First-principles data

## amorphous Al2O3 with 7.2 OH per 100 Å² of surface, H2 adsorbed on a full inhibitor layer of butyl(dimethylamino)dimethylsilane (bound by SiMe2(nBu)(NMe2) + H* → SiC6H15* + C2H7N; 2.7 per nm²), A = 1.11 nm² per cell
r²SCAN+rVV10 results
remark: one patch of a glass that a learned potential made; the slab has a lower form
d(H_ads–Al_surf), shortest: 2.67 Å
Q_Bader(adsorbate): -0.01 e